Task: estimate the r²SCAN result for Y₂Cu₂Au [C2/m].
Answer: mean Bader atomic volume of yttrium 16.8 Å³, mean Bader atomic volume of copper 21.3 Å³ and mean Bader atomic volume of gold 26.9 Å³

Task: estimate the r²SCAN result for double perovskite Sr₂ZnUO₆.
Answer: mean Bader atomic volume of strontium 16.4 Å³, mean Bader atomic volume of zinc 8.9 Å³, mean Bader atomic volume of uranium 13.8 Å³ and mean Bader atomic volume of oxygen 13.8 Å³